Computed values

compound & symmetry & system & theory & remark & surface energy per unit area [J m-2] \\
\hline
(0001) rhombohedral Rh$_{2}$Cu$_{2}$Zn$_{3}$ surface & #166 & 18.1-Å-thick slab & LDA & doubtful: it includes the strain energy of another functional's geometry & 1.71 \\
(11$\bar{2}$0) hexagonal ZrAuIn surface & #194 & 7.2-Å-thick slab & HSE06 & doubtful: it includes the strain energy of another functional's geometry & 1.40 \\
(110) orthorhombic TiPtGe$_{2}$ surface & #26 & 8.9-Å-thick slab & PBEsol & doubtful: the cells may differ in a second way, such as a distortion that only some of them made, so their differences needn't come from the stated change & 1.13 \\
(100) tetragonal PtZn$_{3}$ surface & #139 & 5.6-Å-thick slab & HSE06 & doubtful: it includes the strain energy of another functional's geometry & 1.38 \\